{"compound": "ordered In0.5Ga0.5Se0.5Te0.5", "space_group": "No. 160", "system": "Bi atom occupying a Te lattice site, 1 in 7", "method": "PBE+D3", "remark": "doubtful: it includes the strain energy of another functional's geometry", "substitution energy [eV]": 1.18}
{"compound": "ordered HgS0.5Se0.5", "space_group": "No. 156", "system": "Al atom occupying a Hg lattice site (site 3 of 6), 1 in 18", "method": "PBEsol", "substitution energy [eV]": -1.55}